## a-InGaZnO4, O atom (bonded to 1 In, 2 Ga and 1 Zn; 3.28 Å from the defect) at interstitial H (charge -1; as a hydroxyl; nearest metals Zn at 2.5 Å, Zn at 2.6 Å, In at 2.6 Å, In at 2.8 Å and Ga at 2.9 Å)
r²SCAN results
remark: such values missed their lab check; a learned potential made the glass; metals trap two of the electrons, and in HSE06 such forms are almost never as stable as charge +1; includes a lasting rearrangement of the glass
nuclear quadrupole coupling constant C_Q of ¹⁷O: -2.20 MHz
quadrupole asymmetry parameter η: 0.15

## Al2O3 on (001)-oriented Si, O atom (bonded to 1 Si at 1.61 Å and 1 Al at 1.69 Å with an angle of 145°; 0.5 Å into the amorphous Al2O3 from the interface) in a stack
r2SCAN ΔSCF on HSE06 geometries results
remark: atoms' shifts narrowly missed their lab check; one small model of the interface
ΔBE(O 1s) vs. the amorphous Al2O3 interior mean: -0.83 eV

## tetragonal (P42/nmc) ZrO2 with N on 6.25% of the anion sites and compensating vacancies on 3.12% of the O sites, stress-free, Zr32O58N4 cell
GGA-PBEsol results
remark: the same calculation in r2SCAN+rVV10 missed its lab check; the polar phase is strongly distorted; a more distorted form of the stress-free polar phase is lower
total energy difference with respect to the polar Pca2_1 polymorph: -20.4 meV per formula unit

## one Cu ad-atom on Cu(111), θ_I = 1/4
RPBE results
remark: the same calculation in r2SCAN+rVV10 missed its lab check on metal adatoms; the added element's arrangement is assumed
adatom adsorption energy, E_ads = E(slab+atom) − E(slab) − E(atom): -2.618 eV